With DFT (r2SCAN), we obtain for triclinic Ga2AlB2As5 in P1, no. 1 (Cm configuration, 42% heteroatomic pairs) a lattice parameter along the a axis of 3.739 Å, a unit cell dimension b of 5.300 Å, a cell parameter along the c axis of 10.05 Å, a mass density of 4.953 g/cc and a ⟨dNN⟩ of 2.217 Å.

Calculations on orthorhombic Sr4Ag3Sn in Pmm2, no. 25 (+3% biaxial strain parallel to (001)) with DFT (r2SCAN) yield an electronic DOS in a window of about ±0.2 eV centered on the Fermi energy of 0.709 states/eV per atom and a mean in-plane stress σ∥ (positive = tensile) of 1.368 GPa.

Calculations on trigonal TaWMo2C4 in P3m1, no. 156 (+2% biaxial strain parallel to (0001)) with DFT (r2SCAN) yield a lattice parameter along the a axis of 3.003 Å, a cell parameter along the c axis of 11.29 Å, a mass density of 11.38 g/cc, a ⟨dNN⟩ of 2.219 Å, a shortest center-to-vertex distance in the C coordination polyhedron of 2.200 Å and a d_max from C to its first coordination shell of 2.287 Å.

Calculations on Sr2BiSbO6 in R-3 (at 4 GPa) with DFT-PBEsol yield an atomic volume of 14 Å3/atom.

With optPBE-vdW, we obtain for Cs2La2TeSe3 in P3m1 a c13 of 19.02 GPa, a c33 of 51.74 GPa, a c44 of 17.34 GPa, a ν_VRH of 0.268, a vL (polycrystal) of 3.268 km/s and a transverse acoustic velocity vT in polycrystalline form of 1.839 km/s.

Calculations on CrMnO2F2 in Cmmm with hybrid DFT (HSE06) (remark: doubtful) yield a calculated VBM–CBM gap of 1.5 eV.

Calculations on monoclinic Ag7Cu in C2/m, no. 12 with r2SCAN+rVV10 yield a formation energy from the elements of 0.0 eV per atom.

With EAM (force field), we obtain for Ti4AgAl5 in P4/mmm (remark: without LO-TO splitting) a highest phonon wavenumber at q = 0 (without LO–TO splitting) of 285 cm⁻¹.

Calculations on monoclinic Sn4GeSi3 in Cm, no. 8 (-0.8% biaxial strain parallel to (001)) with DFT-PBEsol yield an atomic volume of 27 Å3/atom.

Calculations on cubic Pt6GaSn in Fm-3m, no. 225 (under 6 GPa pressure) with PET-MAD-S 1.6 (machine-learned potential) yield an atomic volume of 15 Å3/atom.

Calculations on Sr4In4AsP3 in Pm with DFT (r2SCAN) yield a formation energy from the elements of -0.9 eV per atom.

With DFT (r2SCAN), we obtain for rhombohedral TiWS3Se in R3m, no. 160 an electronic DOS in a window of about ±0.2 eV centered on the Fermi energy of 0.354 states/eV per atom.

Calculations on rhombohedral Ti3Si4C7 in R3m, no. 160 (+2.4% biaxial strain parallel to (0001)) with hybrid DFT (HSE06) yield a calculated minimum direct band gap of 2.041 eV.

With DFT-PBEsol, we obtain for tetragonal Sr4ZnCdSi4O2S12 in P-4, no. 81 (under uniaxial strain of +1% in the [100] direction) an effective mass of electrons of 0.35 m_e.

With DFT-PBEsol, we obtain for orthorhombic Bi4SeTe5 in Imm2, no. 44 a formation energy from the elements of -0.1 eV per atom.

With MEAM (force field), we obtain for cubic Pt3Al in Pm-3m, no. 221 (-2% biaxial strain parallel to (111)) an atomic volume of 14 Å3/atom.

With DFT (r2SCAN), we obtain for tetragonal Al3Sc2In2N7 in I4/mmm, no. 139 a directional harmonic mean hole mass ⟨1/mh*⟩⁻¹ of 0.556 m_e.

Calculations on monoclinic Cu4PdSn in C2, no. 5 with DFT-PBEsol yield a formation energy from the elements of -0.1 eV per atom.

With HSEsol, we obtain for monoclinic Cu2ZnSi2 in C2/m, no. 12 (-2% biaxial strain parallel to (001)) a calculated VBM–CBM gap of 0.0 eV.

Calculations on monoclinic Al2Ga6P2Sb5As in Cm, no. 8 with DFT-PBEsol yield an atomic volume of 26 Å3/atom.

Calculations on orthorhombic TaRh2B4 in Immm, no. 71 (with the lattice vectors of TaCo2B4) with DFT (r2SCAN) yield a B0 of 522 GPa.

Calculations on tetragonal CoRh6Pd in P4/mmm, no. 123 with hybrid DFT (HSE06) yield a calculated VBM–CBM gap of 0.0 eV.

Calculations on rhombohedral CaNiF6 in R-3, no. 148 with DFT (r2SCAN) yield a c33 of 70.43 GPa, a c44 of 35.41 GPa, a vL (polycrystal) of 4.054 km/s, a transverse acoustic velocity vT in polycrystalline form of 2.317 km/s and an elastic-constant Debye temperature TD of 328.9 K.

With DFT-PBEsol, we obtain for rhombohedral In4AlN4As in R3m, no. 160 (under uniaxial strain of -2.4% in the [0001] direction) (remark: doubtful) an elastic strain energy of 5.391 meV/atom.

With r2SCAN+D3(BJ), we obtain for monoclinic C2CuN2Se2 in C2/m, no. 12 (under 0.5 GPa pressure) a lattice parameter along the a axis of 11.97 Å, a unit cell dimension b of 3.519 Å, a cell parameter along the c axis of 5.775 Å, a mass density of 3.752 g/cc, a ⟨dNN⟩ of 1.535 Å and a shortest center-to-vertex distance in the N coordination polyhedron of 1.161 Å.

With HSE06+D3, we obtain for C6H3I2NSe3 in P-1 an atomic volume of 19 Å3/atom.

Calculations on tetragonal ScZrBi in I4/mmm, no. 139 (-4.5% biaxial strain parallel to (110)) with revTPSS yield an electronic DOS in a window of about ±0.2 eV centered on the Fermi energy of 0.990 states/eV per atom.

With DFT (r2SCAN), we obtain for tetragonal CdZnTiSe4 in I-4, no. 82 an atomic volume of 27 Å3/atom.

With DFT-PBEsol, we obtain for orthorhombic PtCu5Al6 in Cmmm, no. 65 a formation energy from the elements of -0.3 eV per atom.

With DFT (r2SCAN), we obtain for stannite Cu2HgSnTe4 (+3% biaxial strain parallel to (100)) an elastic strain energy of 8.839 meV/atom and a mean in-plane stress σ∥ (positive = tensile) of 1.551 GPa.

Calculations on TaNbGaC in Pm with LDA+SOC yield an electronic DOS in a window of about ±0.2 eV centered on the Fermi energy of 0.358 states/eV per atom.

With SG4, we obtain for rhombohedral Sr2CoGe in R3m, no. 160 (under uniaxial strain of +2% in the [0001] direction) an electronic DOS in a window of about ±0.2 eV centered on the Fermi energy of 1.025 states/eV per atom, an elastic strain energy of 1.171 meV/atom and a tension-positive uniaxial stress of 0.705 GPa.